{"formula": "diamond cubic Si", "sg": "Fd-3m", "case": "(001) surface, 21.7 Å film, hydrogen-capped", "xc": "PW91", "remark": "doubtful: it includes the strain energy of another functional's geometry", "surface formation energy with respect to the bulk and H2 molecules [J m-2]": 0.469}
{"formula": "germanium-III", "case": "(001) slab, 8.8 Å thick hydrogen-passivated film", "xc": "PET-OMAD-S (machine-learned potential)", "surface formation energy with respect to the bulk and H2 molecules [J m-2]": 0.440}
{"formula": "Ge2Si", "sg": "Cmcm", "case": "(001) slab, 9.9 Å thick hydrogen-passivated film", "xc": "PET-OMat-S (machine-learned potential)", "surface formation energy with respect to the bulk and H2 molecules [J m-2]": 0.158}
{"formula": "SnSi2Ge3", "sg": "Imm2", "case": "(010) slab, 6.1 Å thick hydrogen-passivated film", "xc": "PBE", "remark": "doubtful: it includes the strain energy of another functional's geometry", "surface formation energy with respect to the bulk and H2 molecules [J m-2]": 0.242}
{"formula": "ordered Sn0.5Ge0.5", "sg": "Pmma", "case": "(001) slab, 18.5 Å thick hydrogen-passivated film", "xc": "MACE-MPA-0 (machine-learned potential)", "surface formation energy with respect to the bulk and H2 molecules [J m-2]": 0.707}
{"formula": "tin", "sg": "P63/mmc", "case": "(0001) slab, 3.8 Å thick hydrogen-passivated film", "xc": "MACE-MPA-0 (machine-learned potential)", "surface formation energy with respect to the bulk and H2 molecules [J m-2]": 0.333}
{"formula": "SnSi2", "sg": "P3m1", "case": "(11-20) slab, 6.2 Å thick hydrogen-passivated film", "xc": "r²SCAN+rVV10", "surface formation energy with respect to the bulk and H2 molecules [J m-2]": 0.259}
{"formula": "SnGe2", "sg": "Imm2", "case": "(010) slab, 6.4 Å thick hydrogen-passivated film", "xc": "PET-OMat-S (machine-learned potential)", "surface formation energy with respect to the bulk and H2 molecules [J m-2]": 0.344}
{"formula": "Ge4Si", "sg": "C2/m", "case": "(100) surface, 17.1 Å film, hydrogen-capped", "xc": "LDA", "surface formation energy with respect to the bulk and H2 molecules [J m-2]": 0.340}
{"formula": "3C-silicon carbide", "sg": "F-43m", "case": "(110) slab, 7.7 Å thick hydrogen-passivated film", "xc": "PBEsol", "surface formation energy with respect to the bulk and H2 molecules [J m-2]": -0.032}
{"formula": "Sn3Ge2Si", "sg": "P3m1", "case": "(11-20) surface, 4.3 Å film, hydrogen-capped", "xc": "PBE", "surface formation energy with respect to the bulk and H2 molecules [J m-2]": 0.274}
{"formula": "GeSi3", "sg": "P21/m", "case": "(010) surface, 7.8 Å film, hydrogen-capped", "xc": "TPSS", "remark": "doubtful: it includes the strain energy of another functional's geometry", "surface formation energy with respect to the bulk and H2 molecules [J m-2]": 0.120}
{"formula": "ordered Si0.5Ge0.5", "sg": "Cm", "case": "(010) slab, 5.9 Å thick hydrogen-passivated film", "xc": "PET-MAD-S 1.6 (machine-learned potential)", "surface formation energy with respect to the bulk and H2 molecules [J m-2]": 0.334}
{"formula": "Si3Ge2Sn", "sg": "P3m1", "case": "(11-20) slab, 6.0 Å thick hydrogen-passivated film", "xc": "r2SCAN", "surface formation energy with respect to the bulk and H2 molecules [J m-2]": 0.183}
{"formula": "carbon", "sg": "Fd-3m", "case": "(111) slab, 12.3 Å thick hydrogen-passivated film", "xc": "PBE", "surface formation energy with respect to the bulk and H2 molecules [J m-2]": -1.051}
{"formula": "SnSi5", "sg": "P3m1", "case": "(11-20) slab, 6.0 Å thick hydrogen-passivated film", "xc": "r2SCAN", "surface formation energy with respect to the bulk and H2 molecules [J m-2]": 0.089}
{"formula": "ordered Sn0.25Si0.75", "sg": "P2/m", "case": "(100) slab, 5.7 Å thick hydrogen-passivated film", "xc": "r2SCAN", "surface formation energy with respect to the bulk and H2 molecules [J m-2]": 0.222}
{"formula": "GeSi2", "sg": "P3m1", "case": "(11-20) surface, 5.9 Å film, hydrogen-capped", "xc": "LDA", "remark": "doubtful: it includes the strain energy of another functional's geometry", "surface formation energy with respect to the bulk and H2 molecules [J m-2]": 0.145}
{"formula": "ordered Si0.5Ge0.25Sn0.25", "sg": "R3m", "case": "(11-20) slab, 4.1 Å thick hydrogen-passivated film", "xc": "PBE", "remark": "doubtful: the reference from which the result counts may be unsound", "surface formation energy with respect to the bulk and H2 molecules [J m-2]": 0.166}
{"formula": "SnGe2C3", "sg": "Imm2", "case": "(010) surface, 5.0 Å film, hydrogen-capped", "xc": "MACE-MPA-0 (machine-learned potential)", "surface formation energy with respect to the bulk and H2 molecules [J m-2]": -0.597}
{"formula": "ordered Si0.5Sn0.5", "sg": "P3m1", "case": "(11-20) slab, 6.4 Å thick hydrogen-passivated film", "xc": "r2SCAN", "remark": "doubtful: it includes the strain energy of another functional's geometry", "surface formation energy with respect to the bulk and H2 molecules [J m-2]": 0.297}
{"formula": "Sn3GeSi2", "sg": "Imm2", "case": "(010) slab, 8.6 Å thick hydrogen-passivated film", "xc": "PBE", "surface formation energy with respect to the bulk and H2 molecules [J m-2]": 0.333}
{"formula": "Si5C", "sg": "I-4m2", "case": "(100) slab, 3.6 Å thick hydrogen-passivated film", "xc": "PBEsol", "surface formation energy with respect to the bulk and H2 molecules [J m-2]": -0.137}